DFT-HSE06 predicts that the Cl–C complex (Cl(O)–C(Al)) in α-Al2O3 (R-3c, no. 167) (remark: a lower state of C_Al–Cl_O(+3) may be missing; C_Al–Cl_O can rearrange into a lower defect) has an association energy (energy cost of separating the pair) for C(Al)^2+ + Cl(O)^+ → (C(Al)–Cl(O))^3+ of 0.87 eV.

PBE0 gives the vacancy–S complex (V(O)–S(O)) in monoclinic HfO2 (P2_1/c, no. 14) (remark: a level of S_O–v_O may be missing) an association energy (energy cost of separating the pair) for S(O)^2+ + V(O)^2+ → (S(O)–V(O))^4+ of 0.53 eV, an association energy (energy cost of separating the pair) for S(O)^0 + V(O)^2+ → (S(O)–V(O))^2+ of 1.40 eV, an association energy (energy cost of separating the pair) for S(O)^0 + V(O)^+ → (S(O)–V(O))^+ of 0.74 eV, an association energy (energy cost of separating the pair) for S(O)^0 + V(O)^0 → (S(O)–V(O))^0 of 0.33 eV and an association energy (energy cost of separating the pair) for S(O)^- + V(O)^- → (S(O)–V(O))^2- of 0.51 eV.

PBE0 gives the N–C complex (N(O)–C(O)) in monoclinic ZrO2 (remark: the host may rearrange around C_O(+4); a level of C_O–N_O may be missing) an association energy (energy cost of separating the pair) for C(O)^4+ + N(O)^- → (C(O)–N(O))^3+ of 3.00 eV.

PBE0 gives the vacancy–Mg complex (V(Zn)–Mg(Zn)) in InGaZnO4 (P2/m, no. 10) (long-range-ordered alloy) an association energy (energy cost of separating the pair) for Mg(Zn)^0 + V(Zn)^2- → (Mg(Zn)–V(Zn))^2- of 0.05 eV.